transition-state theory with Eckart tunneling on r²SCAN-D4//ωB97X-D3(BJ) (ωB97X-V for some structures) run on the gas-phase reaction MoCl5 + cyclo[CH2SiH2CH2SiH2] → Mo(CH2SiH2CH2SiH2Cl)Cl4, second reactant: a molecular model of a carbosilane ring of two Si; surface modeled: a low-k organosilicate (remark: not checked against measurements) finished: log10 k at 100 °C (high-pressure limit, k in cm³ molecule⁻¹ s⁻¹) = -27.3, log10 k at 200 °C (high-pressure limit, k in cm³ molecule⁻¹ s⁻¹) = -24.8, log10 k at 300 °C (high-pressure limit, k in cm³ molecule⁻¹ s⁻¹) = -23.1, log10 k at 400 °C (high-pressure limit, k in cm³ molecule⁻¹ s⁻¹) = -21.9